crystal  symmetry  system  theory  remark  result
GaY$_{3}$N$_{4}$  P3m1  neutral N vacancy (VN) (site 3 of 4), 32-atom supercell  DFT-PBE  doubtful  total spin magnetic moment of the cell 0.086 Bohr magnetons; maximum local spin moment 0.007 Bohr magnetons
WMo$_{2}$S$_{6}$  -  2D slab  DFT-PBEsol  -  length of lattice vector a 5.444 Å; thickness t measured between outermost atomic centres 3.122 Å
HfZrS$_{3}$Te  P3m1  As incorporated on the S sublattice (AsS) (site 3 of 3), 3.7% As doping  PBE+D3(BJ)  -  density of states within about 0.4 eV of the Fermi energy 0.171 states/eV per atom
Sb$_{6}$SSe$_{2}$Te$_{6}$  Cm  -  r2SCAN+D3(BJ)  doubtful: it includes the strain energy of another functional's geometry  E$_{form}$ -0.16 eV per atom
C15 TaV2  Fd-3m  neutral H interstitial, 24-atom cell, V-rich  r2SCAN+SOC  doubtful: it includes the strain energy of another functional's geometry  energy of formation -0.74 eV
Cd$_{2}$SeTe(11$\bar{2}$0) slab  R3m  4.5 Å thick film  DFT-PBEsol  -  E$_{vac}$ − E$_{VBM}$ 5.53 eV
rhombohedral Ni$_{3}$C(10$\bar{1}$0) slab  -  6.5 Å thick film  DFT (LDA)  doubtful  density of states within about 0.2 eV of the Fermi energy 0.581 states/eV per atom
Ge$_{2}$Si$_{3}$  C2/m  In incorporated on the Ge sublattice (InGe) (next to 3 Ge and 1 Si), substitution level 1/12  BLYP  -  calculated E$_{LUMO}$ − E$_{HOMO}$ 0.000 eV